hybrid DFT (HSE06) run on Pd3ScCa2As4 in No. 115 finished: density of states within about 0.4 eV of the Fermi energy = 0.321 states/eV per atom
WC run on (010)-oriented Na2CsF3 surface in No. 71, 6.9 Å film finished: E_vac − E_VBM = 5.84 eV
hybrid DFT (HSE06) run on Bi3Ca4SbO14 in No. 12 finished: volumetric mass density = 6.216 g cm⁻³, mean nearest-neighbour distance = 2.094 Å, unit-cell parameter a = 12.93 Å, lattice parameter b = 7.550 Å, lattice parameter c = 7.617 Å, lattice angle β of the conventional cell = 125.5 deg
DFT (PBEsol) run on Mg3PtPd, (001) film, about 9 Å thick ({110} on the underlying tetragonal axes), with Zn for the outermost Mg finished: density of states within about 0.2 eV of the Fermi energy = 0.401 states/eV per atom
TM run on (111)-oriented Cu2P surface in No. 225, 15.6 Å film finished: calculated E_gap = 0.00 eV
DFT (PBEsol) run on InGa2AlP4 in I-4, Zn substituting for Al, 1 in 5 finished: calculated widest DOS gap near the Fermi level EF = 1.508 eV, calculated highest occupied to lowest unoccupied eigenvalue gap = 0.000 eV
r²SCAN+rVV10 run on NiPt3La4 in No. 25, Pd-on-Ni substitution, 1 in 4 finished: density of states within about 0.4 eV of the Fermi energy = 0.717 states/eV per atom
vdW-DF-C09 run on SnTi3 in No. 221, Na-on-Sn substitution, 1 in 8 (remark: doubtful: it includes the strain energy of another functional's geometry) finished: substitutional energy = 3.74 eV
PBEsol+D3(BJ) run on (110)-oriented B2NP surface in No. 26, 5.0 Å film finished: electron affinity χ = 3.28 eV
HLE16 run on MgBaAsF, (100)-oriented film, about 11 Å thick (on the ordered crystal's own axes), with P for the outermost As finished: electron affinity χ = 2.24 eV
HISS run on (11-20)-oriented NiSrTeO6 surface in No. 149, 7.5 Å film (remark: doubtful: the cells may be in different spin or electronic states, so their differences needn't come from the stated change) finished: calculated E_gap = 2.83 eV
DFT (r2SCAN) run on (010)-oriented Ga2In2BAs5 surface in No. 8, 5.9 Å film finished: calculated E_gap = 0.39 eV
LMBJ run on BaSrAl4S4Se4 in C222 finished: average electron effective mass = 0.63 mₑ
hybrid DFT (HSE06) run on SnIn3Ni2 in No. 224 finished: arithmetic mean of the Voigt and Reuss shear moduli = 46.57 GPa, Hill-averaged Young's modulus = 119.6 GPa, highest zone-center phonon frequency of the computed cell = 195.2 cm⁻¹, Voigt-Reuss-Hill Poisson ratio ν_VRH = 0.284, polycrystalline longitudinal elastic wave velocity vl = 4.330 km/s, shear sound speed (polycrystalline) = 2.379 km/s
PET-OMat-S (machine-learned potential) run on NbZr3Hf3N8 in No. 166, neutral Hf self-interstitial, 30-atom cell, from the pure elements finished: defect formation energy = -3.23 eV
r²SCAN+D3(BJ) run on Ba2HfOS3 in Immm, (010) surface, 7.5 Å film finished: calculated E_gap = 1.53 eV
DFT (r2SCAN) run on Ni3Ti3GeSi2, (10-10)-oriented film, about 10 Å thick (on the ordered crystal's own axes), with Sn for the outermost Si finished: electron work function = 4.00 eV
DFT (r2SCAN) run on L12 Pd3Ti in No. 221, Na-on-Ti substitution, 1 in 8 finished: unit-cell parameter a = 3.902 Å, ⟨d⟩ from the doped site to its 12 NNs = 2.821 Å, per-atom volume change ΔV/V0 = 0.684 %
DFT (r2SCAN) run on (010)-oriented Zn6Ni5Co surface in No. 65, 5.8 Å film finished: mean nearest-neighbour distance = 2.428 Å, film thickness (nucleus to nucleus) = 4.119 Å, shortest interatomic distance = 2.385 Å
hybrid DFT (HSE06) run on FeTi3N in No. 63, S-on-N substitution, 1 in 6 finished: substitutional energy = 1.88 eV
DFT (r2SCAN) run on (110)-oriented Ag2Au3 surface in No. 83, 9.0 Å film finished: surface formation energy = 1.15 J/m^2
DFT (r2SCAN) run on Mo2Si3C5 in No. 8, neutral Si on the Mo site, 30-atom cell finished: mean radial displacement of the defect's first coordination shell (positive outward) = -0.135 Å, maximum displacement of a host atom from its unrelaxed position = 0.360 Å
DFT (r2SCAN) run on NbTaCN in No. 156, F-on-N substitution, 11.1% F finished: density of states within about 0.4 eV of the Fermi energy = 0.440 states/eV per atom
hybrid DFT (HSE06) run on K2AgVCl6 in P-3m1, (10-10) surface, 17.8 Å film finished: largest atomic spin magnetic moment = 1.845 μ_B
vdW-DF2 run on Pd4Sr2P3Sb in No. 115, neutral H interstitial, 30-atom cell finished: density of states within about 0.4 eV of the Fermi energy = 0.463 states/eV per atom
PBEsol+DMFT run on V6MnIn in Pm-3 finished: largest local d moment surviving at long times in the paramagnet = 0.371 μ_B, instantaneous d-shell moment (maximum over sites) = 2.155 μ_B
MACE-MPA-0 (machine-learned potential) run on Mo3TaW5 in No. 44 finished: V/N = 16.1 Å^3/atom
hybrid DFT (HSE06) run on manganese tetraboride (MnB4) in No. 58, (010) facet, 13.3 Å film finished: net magnetization = 0.21 μB/atom
DFT (r2SCAN) run on Bi2BaO6 in No. 70 finished: average electron effective mass = 0.46 mₑ
HISS run on Co2Mo, (001)-oriented film, about 8 Å thick ({0001} on the underlying hexagonal axes), with Ni for the outermost Co finished: calculated E_gap = 0.00 eV
SCAN+rVV10 run on ScIn2N3 in Immm, (010) surface, 7.0 Å film finished: E_vac − E_VBM = 4.32 eV
rVV10 run on HfLa2O5 in No. 63, Y-on-La substitution, 1 in 8 (remark: doubtful: it includes the strain energy of another functional's geometry) finished: substitutional energy = -0.31 eV